DFT results

Calculations on Sc3Cu4Sn4 (space group P-43m) with DFT (PBE) yield a volumetric mass density of 5.99 g cm⁻³, a decomposition energy ΔE_d (compound minus competing phases) of 133 meV atom⁻¹, a cohesive energy of 3.87 eV/atom and a D(E_F) of 0.38 per eV per atom.
Calculations on ZnMn₄S₈ (space group F-43m, #216) with DFT (PBEsol) yield a volumetric mass density of 4.55 g cm⁻³.
With DFT (r2SCAN), we obtain for Zr₂Cu₆P₅ (space group R-3m, #166) a volumetric mass density of 6.12 g cm⁻³, a decomposition energy ΔE_d (compound minus competing phases) of 44 meV atom⁻¹, a cohesive energy of 4.56 eV/atom and a D(E_F) of 0.32 per eV per atom.
With DFT (r2SCAN), we obtain for SrLaMnN₄ (space group P2₁/m, #11) a volumetric mass density of 5.11 g cm⁻³, a decomposition energy ΔE_d (compound minus competing phases) of 71 meV atom⁻¹ and a cohesive energy of 4.92 eV/atom.
With r²SCAN+U, we obtain for WICl2 (space group Cmcm) a volumetric mass density of 4.74 g cm⁻³.
With DFT (PBE), we obtain for Ag₂BiO₄ (space group I4₁/a, #88) a volumetric mass density of 8.41 g cm⁻³, a decomposition energy ΔE_d (compound minus competing phases) of 10 meV atom⁻¹, a cohesive energy of 3.35 eV/atom and a D(E_F) of 0.60 per eV per atom.
Calculations on LiNiO₂ (space group I4₁/amd, #141) with DFT (r2SCAN) yield a volumetric mass density of 4.91 g cm⁻³, a decomposition energy ΔE_d (compound minus competing phases) of 19 meV atom⁻¹, a cohesive energy of 4.51 eV/atom and a D(E_F) of 0.16 per eV per atom. In experiments on LiNiO2 (layered, R-3m), the density is 4.7 g/cm³.
Calculations on LiLuO₂ (space group Cm, #8) with DFT (r2SCAN) yield a volumetric mass density of 7.54 g cm⁻³, a decomposition energy ΔE_d (compound minus competing phases) of 8 meV atom⁻¹ and a cohesive energy of 6.07 eV/atom.